formula; space group; method; result
Pd3VTe8; #12; r2SCAN+rVV10; "average atomic basin volume of palladium from Bader analysis 18.2 Å^3; average atomic basin volume of vanadium from Bader analysis 11.9 Å^3; average atomic basin volume of tellurium from Bader analysis 29.3 Å^3"
Mg6Ir11B5; #25; r2SCAN meta-GGA; "average atomic basin volume of magnesium from Bader analysis 5.0 Å^3; average atomic basin volume of iridium from Bader analysis 20.3 Å^3; average atomic basin volume of boron from Bader analysis 6.4 Å^3"
In4Sn3O12; #1; r2SCAN meta-GGA; "average atomic basin volume of indium from Bader analysis 11.7 Å^3; average atomic basin volume of tin from Bader analysis 10.2 Å^3; average atomic basin volume of oxygen from Bader analysis 12.8 Å^3"
FrLaTe4; #125; r2SCAN+rVV10; "average atomic basin volume of francium from Bader analysis 46.0 Å^3; average atomic basin volume of lanthanum from Bader analysis 23.1 Å^3; average atomic basin volume of tellurium from Bader analysis 41.7 Å^3"
La5Al2; Ibam; r2SCAN meta-GGA; "average atomic basin volume of lanthanum from Bader analysis 29.8 Å^3; average atomic basin volume of aluminum from Bader analysis 35.5 Å^3"
Sc8AsP3Se4; #166; r2SCAN meta-GGA; "average atomic basin volume of scandium from Bader analysis 11.0 Å^3; average atomic basin volume of arsenic from Bader analysis 29.0 Å^3; average atomic basin volume of phosphorus from Bader analysis 27.6 Å^3; average atomic basin volume of selenium from Bader analysis 29.4 Å^3"
YFeSn3; Cmmm; r2SCAN meta-GGA; "average atomic basin volume of yttrium from Bader analysis 18.2 Å^3; average atomic basin volume of iron from Bader analysis 16.5 Å^3; average atomic basin volume of tin from Bader analysis 28.6 Å^3"
Ba5ZrN4F2; #38; r2SCAN meta-GGA; "average atomic basin volume of barium from Bader analysis 27.2 Å^3; average atomic basin volume of zirconium from Bader analysis 13.8 Å^3; average atomic basin volume of nitrogen from Bader analysis 20.9 Å^3; average atomic basin volume of fluorine from Bader analysis 16.2 Å^3"
Ba3Pd2Bi4; #12; r2SCAN+rVV10; "average atomic basin volume of barium from Bader analysis 28.8 Å^3; average atomic basin volume of palladium from Bader analysis 22.5 Å^3; average atomic basin volume of bismuth from Bader analysis 38.1 Å^3"
Ca3Ni4Si2; C2/m; r2SCAN meta-GGA; "average atomic basin volume of calcium from Bader analysis 14.2 Å^3; average atomic basin volume of nickel from Bader analysis 18.7 Å^3; average atomic basin volume of silicon from Bader analysis 20.8 Å^3"
Sr2AgPuO6; #12; r2SCAN+U; "average atomic basin volume of silver from Bader analysis 16.9 Å^3; average atomic basin volume of strontium from Bader analysis 17.4 Å^3; average atomic basin volume of plutonium from Bader analysis 12.9 Å^3; average atomic basin volume of oxygen from Bader analysis 14.3 Å^3"
HfTi5Sn3; #193; r2SCAN meta-GGA; "average atomic basin volume of hafnium from Bader analysis 17.8 Å^3; average atomic basin volume of titanium from Bader analysis 13.6 Å^3; average atomic basin volume of tin from Bader analysis 27.7 Å^3"
PuB2O6; #5; r2SCAN+rVV10; "average atomic basin volume of plutonium from Bader analysis 14.2 Å^3; average atomic basin volume of boron from Bader analysis 1.5 Å^3; average atomic basin volume of oxygen from Bader analysis 15.9 Å^3"
CsMgBr3; #194; r2SCAN+rVV10; "average atomic basin volume of cesium from Bader analysis 38.4 Å^3; average atomic basin volume of magnesium from Bader analysis 5.8 Å^3; average atomic basin volume of bromine from Bader analysis 38.3 Å^3"
CaCu4S3; #63; r2SCAN meta-GGA; "average atomic basin volume of calcium from Bader analysis 13.9 Å^3; average atomic basin volume of copper from Bader analysis 12.0 Å^3; average atomic basin volume of sulfur from Bader analysis 22.9 Å^3"
EuMn2P2; #164; r2SCAN meta-GGA; "average atomic basin volume of europium from Bader analysis 19.3 Å^3; average atomic basin volume of manganese from Bader analysis 13.7 Å^3; average atomic basin volume of phosphorus from Bader analysis 26.4 Å^3"
LaRh2Sn2; #129; r2SCAN meta-GGA; "average atomic basin volume of lanthanum from Bader analysis 22.6 Å^3; average atomic basin volume of rhodium from Bader analysis 22.4 Å^3; average atomic basin volume of tin from Bader analysis 20.9 Å^3"
Eu8(CN)(CN2)3I9; #156; r2SCAN+rVV10; "average atomic basin volume of europium from Bader analysis 20.9 Å^3; average atomic basin volume of carbon from Bader analysis 8.2 Å^3; average atomic basin volume of nitrogen from Bader analysis 16.1 Å^3; average atomic basin volume of iodine from Bader analysis 46.8 Å^3"
Y2CuB2; #65; r2SCAN meta-GGA; "average atomic basin volume of yttrium from Bader analysis 15.2 Å^3; average atomic basin volume of copper from Bader analysis 23.5 Å^3; average atomic basin volume of boron from Bader analysis 13.2 Å^3"
CsGdMgS3; #63; r2SCAN+rVV10; "average atomic basin volume of cesium from Bader analysis 38.1 Å^3; average atomic basin volume of gadolinium from Bader analysis 16.8 Å^3; average atomic basin volume of magnesium from Bader analysis 6.0 Å^3; average atomic basin volume of sulfur from Bader analysis 36.5 Å^3"
Sr2PdHfO6; P21/c; r2SCAN meta-GGA; "average atomic basin volume of strontium from Bader analysis 15.9 Å^3; average atomic basin volume of palladium from Bader analysis 10.5 Å^3; average atomic basin volume of hafnium from Bader analysis 9.6 Å^3; average atomic basin volume of oxygen from Bader analysis 12.7 Å^3"
CaY3Mg2; #123; r2SCAN meta-GGA; "average atomic basin volume of calcium from Bader analysis 20.4 Å^3; average atomic basin volume of yttrium from Bader analysis 33.3 Å^3; average atomic basin volume of magnesium from Bader analysis 33.1 Å^3"
CsSm2CuSe4; #63; r2SCAN+rVV10; "average atomic basin volume of cesium from Bader analysis 34.0 Å^3; average atomic basin volume of samarium from Bader analysis 18.8 Å^3; average atomic basin volume of copper from Bader analysis 14.8 Å^3; average atomic basin volume of selenium from Bader analysis 34.1 Å^3"
LaZn3As3; #62; r2SCAN meta-GGA; "average atomic basin volume of lanthanum from Bader analysis 22.3 Å^3; average atomic basin volume of zinc from Bader analysis 14.9 Å^3; average atomic basin volume of arsenic from Bader analysis 27.5 Å^3"